Task: estimate the r2SCAN with HSE06 band edges result for Sn on Sb's site in La3Cu3Sb4 (I-43d) (in the growth that favours it most).
Answer: defect formation energy at the valence band maximum (q = 0) 1.01 eV and defect formation energy at the valence band maximum (q = -1) 1.03 eV

Task: estimate the r2SCAN with HSE06 band edges result for O on P's site in ZnSiAsP (I212121) (remark: further charges may be stable).
Answer: (+1/-1) CTL above the VBM 1.32 eV and (+1/-1) CTL below the CBM 0.49 eV

Task: estimate the HSE06 result for a disordered solid solution of Zn2MoO4(Se0.5Te0.5O3) (P21).
Answer: computed band gap including spin-orbit coupling 4.99 eV and computed band gap bowing parameter 0.46 eV

Task: estimate the PBE0 result for the barium-scandium pair (BaHf–ScHf) in m-HfO2 (remark: the host may rearrange around Ba_Hf–Sc_Hf(0); the host may rearrange around Ba_Hf–Sc_Hf(-1)).
Answer: (0/-1) CTL above the VBM 1.22 eV

Q: What does r2SCAN give for the (100) surface of LaY3O6 (Ia-3) (terminated by half a layer of O, with half a layer of Y, Y, 2 O, half a layer of O and 2 O beneath, from the bulk band edges)?
A: The ionization potential (IP) is 6.35 eV.

Q: What does r2SCAN+rVV10 give for a disordered solid solution of Ge0.867Cd0.133Te (R3m) (remark: The semilocal gap was 0.05 eV narrower at other k-points than at the end members' valleys, so the gap is too wide by about that)?
A: The average volume per atom is 27.3 Å3/atom.

Q: What does r2SCAN with HSE06 band edges give for potassium on the barium site (KBa) in BaLa2PdO5 (P4/mbm) (remark: further charges may be stable)?
A: The unpaired electron count at charge 0 is 1 and the unpaired electron count at charge -1 is 0.00.

Q: What does r2SCAN with HSE06 band edges give for nitrogen on the sulfur site (NS) in Rb2Cu2TiS4 (P42/mcm)?
A: The unpaired electron count at charge +1 is 0.00, the unpaired electron count at charge 0 is 1 and the unpaired electron count at charge -1 is 0.00.

Q: What does r2SCAN with HSE06 band edges give for an arsenic interstitial (As_i) in CaAs2O6 (P-31m)?
A: The ZPL energy for hole capture by the +2 charge state is 3.14 eV, the d_FC (hole capture, initial charge state +2) is 2.15 eV, the peak emission energy E_em for hole capture at charge +2 (if radiative) is 0.99 eV and the emission linewidth at 300 K for hole capture by the +2 charge state is 0.87 eV.

Q: What does r2SCAN+rVV10 give for a random alloy of As2S2.25Se0.75 (P21/c)?
A: The mean separation between nearest-neighbor arsenic and sulfur atoms is 2.28 Å and the mean separation between nearest-neighbor arsenic and selenium atoms is 2.42 Å.

Q: What does r2SCAN give for the (0001) surface of Ca3AuAl3Si2 (P-62m) (Al3Si2-terminated, with Ca3Au beneath and, on the other side, Ca3Au-terminated, with Al3Si2 beneath)?
A: The average surface energy of the two slab faces is 1.47 J m⁻² and the tensile surface stress averaged over both faces and all in-plane directions is 1.0 N/m.

Q: What does r2SCAN with HSE06 band edges give for a germanium interstitial (Ge_i) in phenacite-type Ge3N4 (remark: further charges may be stable)?
A: The emission linewidth at 300 K for hole capture by the +1 charge state is 0.50 eV.

Q: What does r2SCAN give for the (001) surface of Ga (Cmce) (ending in Ga over Ga)?
A: The surface energy γ is 0.90 J m⁻².
As measured, Ga (Cmce) has a mean surface energy of 0.767 J/m² (283 to 293 K).

Q: What does r2SCAN give for a neutral V vacancy in VAs2 (C2/m) (V-rich)?
A: The E_f (unrelaxed) is 3.89 eV and the change in net magnetisation is 0.0 Bohr magnetons.

Task: estimate the r2SCAN result for the (0001) surface of Rb2NbF6 (P-3m1) (ending in Rb over 3 F).
Answer: outward shift δz of outer Rb atoms with respect to mid-slab -0.16 Å

Q: What does DD-RSH-CAM give for a missing oxygen atom (VO) in BaPr2Sc2O7 (P42/mnm) (Wyckoff position 8j (0.31, 0.31, 0.29)) (remark: further charges may be stable; 4f levels left out)?
A: The (+2/+1) CTL above the VBM is 3.85 eV, the (+2/+1) CTL below the CBM is 2.55 eV, the (+1/0) CTL above the VBM is 4.77 eV and the (+1/0) CTL below the CBM is 1.63 eV.